Calculated properties

* K₂NbVS₄ (potassium niobium vanadium sulfide) (P6̄m2): DFT (r2SCAN) (remark: without LO-TO splitting) highest zone-center phonon frequency 420 cm⁻¹
* Pd-Ag-Sn compound PdAg₂Sn₄ (C2/m): PET-OMat-S (machine-learned potential) (remark: without LO-TO splitting) highest zone-center phonon frequency 173 cm⁻¹
* SnPtO₄ (tin platinum oxide) (I4₁md): DFT (PBEsol) (remark: without LO-TO splitting) highest zone-center phonon frequency 768 cm⁻¹
* Nb4Mo3Ni2 (P-3m1): DFT (PBEsol) (remark: without LO-TO splitting) highest zone-center phonon frequency 229 cm⁻¹
* C₂N₂O₆S₂ (C2/c), P = 6 GPa: rVV10 (remark: without LO-TO splitting) highest zone-center phonon frequency 1651 cm⁻¹
* Mg2Hg2Zn3S7 (Cm): MACE-MPA-0 (machine-learned potential) (remark: without LO-TO splitting) highest zone-center phonon frequency 352 cm⁻¹
* MgSc₂CSn (P4/mmm): DFT (PBEsol) (remark: without LO-TO splitting) highest zone-center phonon frequency 604 cm⁻¹
* CsFeI3 (P63/mmc), spins ferromagnetic: DFT (PBEsol) (remark: without LO-TO splitting) highest zone-center phonon frequency 148 cm⁻¹